Crystal; Symmetry; System; Theory; Remark; Result
monoclinic SrYAgS₃; #11; -; r²SCAN; -; "strongest infrared line 178 cm-1; strongest infrared line's intensity 625 km/mol; total infrared intensity 2280 km/mol; highest polar longitudinal frequency 308 cm-1"
orthorhombic Li₃AlGeO₅; #33; -; r²SCAN; signs depend on the cell's orientation; "second-harmonic coefficient (d33) -0.71 pm/V; second-harmonic coefficient (d32) 0.27 pm/V; second-harmonic coefficient (d31) 0.01 pm/V"
rhombohedral Ba₇Pd(BO₃)₆; #148; electrons in the conduction band; HSE06+SOC; The electrons are so heavy that they may hop rather than move in bands, which the calculation assumes; "Seebeck coefficient at 900 K (doping 1e+18 per cm³) -782 μV/K; Seebeck coefficient at 900 K (doping 1e+19 per cm³) -584 μV/K; Seebeck coefficient at 900 K (doping 1e+20 per cm³) -385 μV/K; Seebeck coefficient at 900 K (doping 1e+21 per cm³) -177 μV/K"
rhombohedral ZrTi₂Ni₉; #166; -; r²SCAN; -; "resistivity at 300 K (a) 25 μΩ cm; resistivity at 300 K (c) 19 μΩ cm"